First-principles data

At the HISS + one-dimensional multiphonon theory with HSE06 coupling level, a N atom occupying an O lattice site in cubic Y2O3 (space group Ia-3) (net spin 1 μB at charge 0 and 0 μB at charge -1) (remark: such values missed their lab check badly, and real capture can be far faster) shows a direct multiphonon capture cross-section at 300 K (electron capture at charge 0) of 1.2e-24 cm².
At the HSE06 + one-dimensional multiphonon theory level, a B–vacancy defect pair (B_Si–Vac_Si) in zinc-blende Si0.5Ge0.5 (space group F-43m) (an ordered alloy, net spin 1 μB at charge -2 and 0 μB at charge -3) (remark: the spin is unsure; the same atoms are lower as another defect; the pair isn't bound at some charges; such values missed their lab check badly, and real capture can be far faster) shows a direct multiphonon capture cross-section at 300 K (electron capture at charge -2) of 5.8e-18 cm², a direct multiphonon capture cross-section at 150 K (electron capture at charge -2) of 7.2e-19 cm², a direct multiphonon capture cross-section at 450 K (electron capture at charge -2) of 1.3e-17 cm², a direct multiphonon capture coefficient at 300 K (electron capture at charge -2) of 1.2e-10 cm³/s and an activation energy of the capture cross-section near 300 K (electron capture at charge -2) of 0.06 eV.
At the HISS + one-dimensional multiphonon theory with HSE06 coupling level, Sn on Ga's site next to a vacancy of O in β-Ga2O3 (space group C2/m) (on the Ga site with 6 O neighbours at a mean 2.00 Å and the O site with 4 Ga neighbours at a mean 2.01 Å, net spin 1 μB at charge +2 and 0 μB at charge +1, in a metastable form at charge +2 and +1) (remark: one charge is never the lowest (negative U); the pair isn't bound at some charges; such values missed their lab check badly, and real capture can be far faster) shows a direct multiphonon capture cross-section at 300 K (electron capture at charge +2) of 3e-14 cm².
At the r2SCAN + one-dimensional multiphonon theory with HSE06 coupling level, a Sb–Si defect pair (Sb_Si–Si_i) in Si (net spin 0 μB at charge +3 and 1 μB at charge +2, in a metastable form at charge +2) (remark: the pair isn't bound at some charges; the carrier changes its orbital on the way; such values missed their lab check badly, and real capture can be far faster) shows a direct multiphonon capture cross-section at 300 K (hole capture at charge +2) of 1.8e-19 cm².